Computed values

compound & space group & case & theory & remark & bulk modulus [GPa] \\
\hline
ordered SnS$_{0.75}$Te$_{0.25}$ & Cmmm, No. 65 & - & PET-MAD-S 1.6 (machine-learned potential) & - & 49 \\
Co$_5$Ni$_3$Fe$_2$ & Amm2, No. 38 & - & SevenNet-0 (machine-learned potential) & - & 116 \\
TaRh$_3$ & I4/mmm, No. 139 & - & DFT (PBEsol) & - & 289 \\
Ti2NiAl2 & R3m & - & SevenNet-0 (machine-learned potential) & - & 114 \\
CdMg$_4$SeTe$_4$ & Imm2, No. 44 & - & SevenNet-l3i5 (machine-learned potential) & - & 32 \\
SrO3 & P-421m & - & hybrid DFT (HSE06) & - & 73 \\
Sr$_2$HfFeO$_6$ & Fm$\bar{3}$m, No. 225 & - & DFT (r2SCAN) & doubtful: the run may have ended in a false, metastable or unconverged electronic or spin state & 125 \\
CuNi$_2$VS$_4$ & P$\bar{4}$2m, No. 111 & - & PET-OMat-S (machine-learned potential) & - & 41 \\
YAg$_5$ & C2/m, No. 12 & in the ScAg$_5$ lattice & SevenNet-0 (machine-learned potential) & - & 112 \\
MgLu2S3 & P-3m1 & - & DFT (PBEsol) & - & 95 \\
CsRb$_3$Gd$_4$Te$_8$ & R$\bar{3}$m, No. 166 & - & MACE-MPA-0 (machine-learned potential) & - & 25 \\
Ta$_5$WMn$_4$ & P4/mmm, No. 123 & - & hybrid DFT (HSE06) & - & 254 \\
Sc$_4$CoAu$_2$Ga & R$\bar{3}$m, No. 166 & - & PET-OMat-S (machine-learned potential) & - & 96 \\
CoCu6Al7 & P2/m & - & DFT (PBEsol) & - & 139 \\
Sc$_2$NAs & R$\bar{3}$m, No. 166 & - & DFT (r2SCAN) & - & 135 \\
Hf$_3$ScP$_2$ & P$\bar{4}$m2, No. 115 & - & PET-OMat-S (machine-learned potential) & - & 134 \\
Ga$_4$NP$_2$Sb & Pm, No. 6 & - & PET-MAD-S 1.6 (machine-learned potential) & - & 78 \\
Ag2CdSnSTe3 & Cc & - & PET-OMAD-S (machine-learned potential) & - & 43 \\
MoW$_6$Al & P4/mmm, No. 123 & - & EAM (force field) & - & 251 \\
SnHgSe$_2$ & P4/mmm, No. 123 & - & PET-OMAD-S (machine-learned potential) & - & 63 \\
ScAu6Zn & Cm & - & MACE-MPA-0 (machine-learned potential) & - & 116 \\
Ta2Ge & I4/mmm & - & DFT (PBEsol) & - & 199 \\
L12 Ni$_3$Ge & Pm$\bar{3}$m, No. 221 & - & DFT-LDA & - & 245 \\
In5N3As2 & I4/mmm & - & PET-OMAD-S (machine-learned potential) & - & 83 \\